| Formula | System | Theory | Remark | ⁷¹Ga NMR quadrupolar coupling parameter C_Q [MHz] |
|---|---|---|---|---|
| amorphous-phase InGaZnO4 | Ga atom (bonded to 4 O; 3.37 Å from the defect) at an O vacancy (charge +2; the missing O was bonded to 1 In and 3 Zn; nearest metals Zn at 2.2 Å, In at 2.2 Å, Zn at 2.4 Å, Zn at 2.5 Å and Zn at 3.3 Å) | LAK on r2SCAN geometries | such values missed their lab check; a learned potential made the glass | -14.3 |
| amorphous-phase Ga2O3 | Ga atom (bonded to 4 O at 1.83 to 1.89 Å) (the higher in coupling of 2 such), quenched structure 3, no defects | r2SCAN with semicore states | such values missed their lab check; a learned potential made the glass | -13.0 |